DFT results

| Formula | Symmetry | Functional | Result |
|---|---|---|---|
| L12 Pd3Sn | Pm-3m | r2SCAN meta-GGA | mean Bader charge (Pd) -0.29 e; mean Bader charge (Sn) 0.87 e |
| Hf3CuO | Cmcm | r2SCAN meta-GGA | mean Bader charge (Hf) 1.13 e; mean Bader charge (Cu) -1.86 e; mean Bader charge (O) -1.53 e |
| intermetallic Nb6CrRu5 | Cmmm | r2SCAN meta-GGA | mean Bader charge (Nb) 1.01 e; mean Bader charge (Cr) -0.18 e; mean Bader charge (Ru) -1.18 e |
| phase Egg (AlHO4Si) | - | r2SCAN meta-GGA | mean Bader charge (Al) 2.60 e; mean Bader charge (H) 0.64 e; mean Bader charge (Si) 3.33 e; mean Bader charge (O) -1.64 e |
| LiO12P4Yb | C2/c | r2SCAN meta-GGA | mean Bader charge (Li) 0.91 e; mean Bader charge (Yb) 2.36 e; mean Bader charge (P) 3.89 e; mean Bader charge (O) -1.57 e |
| Sr6Pt2N (strontium platinum nitride) | P21/c | r2SCAN meta-GGA | mean Bader charge (Sr) 1.16 e; mean Bader charge (Pt) -2.48 e; mean Bader charge (N) -2.00 e |
| Fe2Si (iron silicide) | P-62m | r2SCAN meta-GGA | mean Bader charge (Fe) 0.10 e; mean Bader charge (Si) -0.20 e |
| intermetallic MgZr4Rh5 | P4/mmm | r2SCAN meta-GGA | mean Bader charge (Mg) 1.57 e; mean Bader charge (Zr) 1.60 e; mean Bader charge (Rh) -1.59 e |
| ErNi4P2 (erbium nickel phosphide) | P42/mnm | r2SCAN meta-GGA | mean Bader charge (Er) 1.66 e; mean Bader charge (Ni) -0.01 e; mean Bader charge (P) -0.82 e |
| Sr4MnAs4 (strontium manganese arsenide) | P42/nmc | r²SCAN+rVV10 | mean Bader charge (Sr) 1.42 e; mean Bader charge (Mn) 0.67 e; mean Bader charge (As) -1.59 e |
| intermetallic SrCu3Zn | Imma | r2SCAN meta-GGA | mean Bader charge (Sr) 1.38 e; mean Bader charge (Cu) -0.40 e; mean Bader charge (Zn) -0.18 e |
| Pd4AlSi (palladium aluminum silicide) | Pnma | r2SCAN meta-GGA | mean Bader charge (Pd) -0.72 e; mean Bader charge (Al) 1.89 e; mean Bader charge (Si) 0.98 e |
| NaFe2(SO3)2(OH)·H2O | P-1 | r²SCAN+U+rVV10 | mean Bader charge (Na) 0.90 e; mean Bader charge (Fe) 1.53 e; mean Bader charge (H) 0.62 e; mean Bader charge (S) 2.60 e; mean Bader charge (O) -1.38 e |
| C20H20F6PS12 | P1 | r²SCAN+rVV10 | mean Bader charge (C) -0.18 e; mean Bader charge (H) 0.07 e; mean Bader charge (P) 3.99 e; mean Bader charge (S) 0.26 e; mean Bader charge (F) -0.83 e |
| NaZr2F8 | C2/m | r2SCAN meta-GGA | mean Bader charge (Na) 0.93 e; mean Bader charge (Zr) 2.64 e; mean Bader charge (F) -0.78 e |
| LiCdF3 | P6322 | r2SCAN meta-GGA | mean Bader charge (Li) 0.91 e; mean Bader charge (Cd) 1.51 e; mean Bader charge (F) -0.81 e |
| intermetallic ZrPtZn3 | P21/m | r2SCAN meta-GGA | mean Bader charge (Zr) 1.58 e; mean Bader charge (Pt) -1.16 e; mean Bader charge (Zn) -0.14 e |
| intermetallic La2Ag3Zn4Al | P-4m2 | r2SCAN meta-GGA | mean Bader charge (La) 1.55 e; mean Bader charge (Ag) -0.78 e; mean Bader charge (Zn) -0.32 e; mean Bader charge (Al) 0.54 e |
| intermetallic HfTi5In2 | I4/mmm | r2SCAN meta-GGA | mean Bader charge (Hf) -0.45 e; mean Bader charge (Ti) 0.53 e; mean Bader charge (In) -1.10 e |
| Ca6PtSb2 (calcium platinum antimonide) | P-62m | r²SCAN+rVV10 | mean Bader charge (Ca) 1.30 e; mean Bader charge (Pt) -3.36 e; mean Bader charge (Sb) -2.23 e |
| CuHfKSe2Te | P21/m | r²SCAN+rVV10 | mean Bader charge (K) 0.81 e; mean Bader charge (Cu) 0.20 e; mean Bader charge (Hf) 2.03 e; mean Bader charge (Te) -0.74 e; mean Bader charge (Se) -1.15 e |
| intermetallic Y2Zn2In | Cmmm | r2SCAN meta-GGA | mean Bader charge (Y) 1.53 e; mean Bader charge (Zn) -0.95 e; mean Bader charge (In) -1.18 e |
| ZrSnGe | Cmcm | r2SCAN meta-GGA | mean Bader charge (Zr) 1.39 e; mean Bader charge (Sn) -0.44 e; mean Bader charge (Ge) -0.95 e |
| intermetallic Hf4AuGa3 | Pmm2 | r2SCAN meta-GGA | mean Bader charge (Hf) 1.48 e; mean Bader charge (Au) -2.03 e; mean Bader charge (Ga) -1.30 e |